Computed values

Crystal & Method & Remark & Result \\
\hline
NH3/graphene (one molecule, free-standing sheet, one C6 ring missing, 6 rim C replaced by O) & transition-state theory on rev-vdW-DF2 on r²SCAN+rVV10 geometries & not checked against measurements; rough, by a factor of ten or more; no tunnelling & log10 of the crossing frequency in s⁻¹ through a single pore from the gas at 1 bar, 25 °C -1.6; log10 of the crossing frequency in s⁻¹ through a single pore from the gas at 1 bar, 400 °C 2.4 \\
one He atom on free-standing pristine monolayer InSe & transition-state theory on RPBE-D3(0) on r²SCAN+rVV10 geometries & not checked against measurements; rough, by a factor of ten or more; no tunnelling & log10 of the crossing frequency in s⁻¹ through a single pore from the gas at 1 bar, 25 °C -18.3; log10 of the crossing frequency in s⁻¹ through a single pore from the gas at 1 bar, 400 °C -4.3 \\
one He atom on free-standing graphene with a divacancy whose 4 rim atoms are replaced by N & transition-state theory on HSE06-D3(BJ) on r²SCAN+rVV10 geometries & not checked against measurements; rough, by a factor of ten or more; no tunnelling & log10 of the crossing frequency in s⁻¹ through a single pore from the gas at 1 bar, 25 °C -23.0; log10 of the crossing frequency in s⁻¹ through a single pore from the gas at 1 bar, 400 °C -6.5 \\
one Ne atom on free-standing graphene with a 21.8° tilt boundary of pentagons and heptagons & transition-state theory on HSE06-D3(BJ) on r²SCAN+rVV10 geometries & not checked against measurements; rough, by a factor of ten or more; no tunnelling & log10 of the crossing frequency in s⁻¹ through a single pore from the gas at 1 bar, 25 °C -218.7; log10 of the crossing frequency in s⁻¹ through a single pore from the gas at 1 bar, 400 °C -93.8 \\
one Ne atom on free-standing pristine monolayer 1T-HfS2 & transition-state theory on r²SCAN+rVV10 & not checked against measurements; bonds of the sheet break open; may not be converged; rough, by a factor of ten or more; no tunnelling & log10 of the crossing frequency in s⁻¹ through a single pore from the gas at 1 bar, 25 °C -65.5; log10(prefactor/s⁻¹) for single-pore barrier crossing from the gas (p = 1 bar, T = 25 °C) 5.9; log10 of the crossing frequency in s⁻¹ through a single pore from the gas at 1 bar, 400 °C -25.5; log10(prefactor/s⁻¹) for single-pore barrier crossing from the gas (p = 1 bar, T = 400 °C) 6.1 \\
one N2 molecule on free-standing monolayer h-BN with a four-atom hole (one N and its three neighbours) whose 6 rim atoms are replaced by O & transition-state theory on r²SCAN+rVV10 & not checked against measurements; rough, by a factor of ten or more; no tunnelling & log10 of the crossing frequency in s⁻¹ through a single pore from the gas at 1 bar, 25 °C -8.3; log10(prefactor/s⁻¹) for single-pore barrier crossing from the gas (p = 1 bar, T = 25 °C) 3.9; log10 of the crossing frequency in s⁻¹ through a single pore from the gas at 1 bar, 400 °C -0.9; log10(prefactor/s⁻¹) for single-pore barrier crossing from the gas (p = 1 bar, T = 400 °C) 4.5 \\
single Xe atom on freestanding pristine hexagonal 2L-SiO2 & transition-state theory on RPBE-D3(0) on r²SCAN+rVV10 geometries & not checked against measurements; rough, by a factor of ten or more; no tunnelling & log10 of the crossing frequency in s⁻¹ through a single pore from the gas at 1 bar, 25 °C -55.0; log10 of the crossing frequency in s⁻¹ through a single pore from the gas at 1 bar, 400 °C -21.3 \\
one H atom on defective freestanding ML 1H-WS2 (single S vacancy in the top plane) & transition-state theory on RPBE-D3(0) on r²SCAN+rVV10 geometries & not checked against measurements; rough, by a factor of ten or more; no tunnelling & log10 of the rate of crossing the barrier through the sheet in s⁻¹ (from where it lands from above, 25 °C) -25.0; log10 of the rate of crossing the barrier through the sheet in s⁻¹ (from where it lands from above, 400 °C) -3.9 \\
one B atom on free-standing pristine hexagonal bilayer SiO2 & transition-state theory on rev-vdW-DF2 on r²SCAN+rVV10 geometries & not checked against measurements; rough, by a factor of ten or more; no tunnelling & log₁₀ of the rate in s⁻¹ of crossing the membrane's permeation barrier from the landing site (T = 25 °C) 8.6; log₁₀ of the rate in s⁻¹ of crossing the membrane's permeation barrier from the landing site (T = 400 °C) 10.7 \\
single Ar atom interacting with a free-standing graphene sheet with one C vacancy & transition-state theory on RPBE-D3(0) on r²SCAN+rVV10 geometries & not checked against measurements; rough, by a factor of ten or more; no tunnelling & log10 of the crossing frequency in s⁻¹ through a single pore from the gas at 1 bar, 25 °C -149.4; log10 of the crossing frequency in s⁻¹ through a single pore from the gas at 1 bar, 400 °C -62.9 \\
single He atom interacting with a perfect free-standing monolayer of 1H-MoS2 & transition-state theory on HSE06-D3(BJ) on r²SCAN+rVV10 geometries & not checked against measurements; rough, by a factor of ten or more; no tunnelling & log10 of the crossing frequency in s⁻¹ through a single pore from the gas at 1 bar, 25 °C -83.7; log10 of the crossing frequency in s⁻¹ through a single pore from the gas at 1 bar, 400 °C -33.4 \\
single O atom interacting with a perfect free-standing monolayer of 1H-MoS2 & transition-state theory on RPBE-D3(0) on r²SCAN+rVV10 geometries & not checked against measurements; bonds of the sheet break open; rough, by a factor of ten or more; no tunnelling & log₁₀ of the rate in s⁻¹ of crossing the membrane's permeation barrier from the landing site (T = 25 °C) -48.8; log₁₀ of the rate in s⁻¹ of crossing the membrane's permeation barrier from the landing site (T = 400 °C) -14.6 \\